Q: What does r2SCAN meta-GGA give for InTe2 (P-3m1, no. 164) (-2% biaxial strain in the (001) plane)?
A: The N(E) within ~0.2 eV of EF is 0.566 states/eV per atom.

Q: What does rev-vdW-DF2 give for Ga2SbF (P-6m2)?
A: The formation energy per atom is -0.64 eV/atom.

Task: estimate the LAK result for a two-dimensional crystal of W3MoS2Se6 (+3% biaxial strain in its plane).
Answer: theoretical smallest direct gap 1.334 eV

Q: What does PET-OMat-S (machine-learned potential) give for MoWCr2N4 (Cm, no. 8)?
A: The volume is 9.2 Å³/atom.

Task: estimate the PET-MAD-S 1.6+D3(BJ) (machine-learned potential) result for AlGaInSb3 (P3m1, no. 156) (+2% uniaxial strain along [1-100]).
Answer: elastic strain energy 2.325 meV atom⁻¹ and uniaxial normal stress (compression negative) 1.284 GPa

Q: What does HSE06 hybrid DFT give for HgMg2S2Se (P3m1)?
A: The theoretical smallest direct gap is 2.037 eV.

Task: estimate the GGA-PBE result for Ti2ScKO6 (Amm2, no. 38) (on the lattice of KScZr2O6).
Answer: mh* (harmonic average over directions) 1.857 m_0

Q: What does r2SCAN meta-GGA give for RuPd3 (Pm-3m, no. 221)?
A: The compression modulus is 221 GPa.

Task: estimate the GGA-PBE result for Sn8AuSb (C222, no. 21).
Answer: distance from tin to the furthest atom in its first coordination sphere 3.387 Å

Q: What does GGA-PBEsol give for Zr2LaNaO6 (P4/mmm, no. 123) (remark: doubtful)?
A: The me* is 0.58 m_0.

Q: What does GGA-PBEsol give for Ga2InAl5Sb2As6 (Pm, no. 6) (+1% uniaxial strain along [010])?
A: The distance from indium to the furthest atom in its first coordination sphere is 2.780 Å and the ⟨ε⊥⟩ is -0.259 %.

Task: estimate the GGA-PBE result for AlTi4GeC2 (P-6m2, no. 187).
Answer: lattice constant a 3.078 Å, length of lattice vector c 13.37 Å, density 4.771 g/cm³, average distance from each atom to its closest neighbor 2.292 Å, shortest Ge–X distance (X in the first shell) 2.763 Å and distance from germanium to the furthest atom in its first coordination sphere 3.078 Å

Q: What does SevenNet-l3i5 (machine-learned potential) give for Al2AsSb (P-4m2, no. 115) (+2% biaxial strain in the (001) plane)?
A: The volume is 27.7 Å³/atom.

Task: estimate the DFT-LDA result for AlB3N2As2 (Pmm2, no. 25).
Answer: me* 0.43 m_0

Task: estimate the r2SCAN meta-GGA result for ZrAl2PbO6 (P4/mmm, no. 123) (on the lattice of BaAl2ZrO6).
Answer: theoretical bandgap 2.22 eV

Task: estimate the PET-OMat-S (machine-learned potential) result for Pt2SiO4 (Fd-3m, no. 227).
Answer: lowest zone-centre optic mode frequency (negative when imaginary) 55.36 cm^-1

Task: estimate the GGA-PBEsol result for WSiGe2 (P-4m2) (remark: without LO-TO splitting).
Answer: ω_max(Γ) 321 cm^-1

Q: What does PW91 give for Al2SrSi2 (P-3m1, no. 164) (at 3 GPa)?
A: The volume is 21.8 Å³/atom.

Q: What does PET-OMat-S (machine-learned potential) give for 2H-SiC (P6_3mc, no. 186) (-2.25% uniaxial strain along [11-20], other dimensions held)?
A: The elastic strain energy is 8.533 meV atom⁻¹ and the uniaxial normal stress (compression negative) is -11.69 GPa.

Task: estimate the PET-MAD-S 1.6 (machine-learned potential) result for SnAg2Zn (Fm-3m, no. 225).
Answer: formation energy per atom 0.14 eV/atom

Q: What does TPSS give for beta-quartz SiO2 (remark: doubtful: it includes the strain energy of another functional's geometry)?
A: The energy per atom referenced to the C2/c structure is 11.12 meV atom⁻¹.

Task: estimate the PET-OMAD-S+D3(BJ) (machine-learned potential) result for GaScY2N4 (P2/m, no. 10).
Answer: compression modulus 179 GPa

Q: What does rev-vdW-DF2 give for HfSi4C5 (R3m) (remark: doubtful)?
A: The mh* (harmonic average over directions) is 1.469 m_0.

Task: estimate the EAM (force field) result for CoMo2 (I4/mcm, no. 140).
Answer: Voigt–Reuss–Hill shear modulus 126.9 GPa, Hill Young's modulus EH 326.1 GPa, stiffness matrix element C11 415.5 GPa, stiffness matrix element C12 192.5 GPa, stiffness matrix element C13 169.6 GPa and stiffness matrix element C33 380.2 GPa

Q: What does GGA-PBEsol give for GeSi3O8 (C2, no. 5) (-1% biaxial strain in the (001) plane)?
A: The mh* (harmonic average over directions) is 2.352 m_0.

Q: What does WC give for MoVN2 (R-3m, no. 166) (on the lattice of ZrMoN2)?
A: The magnetic moment per atom is 0.35 μB per atom.

Experimentally, Cr3Te4 (C2/m) has a saturation moment per atom of 0.857 μB (approximate, printed per Cr atom).
Task: estimate the GGA-PBE result for Cr3Te4 (C2/m, no. 12) (spins alternating (010) planes).
Answer: magnetic moment per atom 0.00 μB per atom

Q: What does GW (G0W0@LDA) give for SnZrO4 (Cmmm, no. 65) (-3% biaxial strain in the (010) plane)?
A: The theoretical bandgap is 4.45 eV.

Task: estimate the WC result for cubic PbRbBr3.
Answer: mh* (harmonic average over directions) 0.130 m_0

Q: What does GGA-PBEsol give for PdCo6 (P-3m1, no. 164)?
A: The volume is 11.1 Å³/atom.

Q: What does DFT-LDA give for In2B3N3As2 (R3m, no. 160) (at 6 GPa)?
A: The theoretical bandgap is 0.00 eV.

Task: estimate the GGA-PBEsol result for CuPtOSe (R3m, no. 160) (-1% biaxial strain in the (10-10) plane).
Answer: length of lattice vector c 20.71 Å, density 10.50 g/cm³, average distance from each atom to its closest neighbor 2.068 Å, shortest Cu–X distance (X in the first shell) 1.986 Å, distance from copper to the furthest atom in its first coordination sphere 1.986 Å and strain along the (10-10) plane normal 2.009 %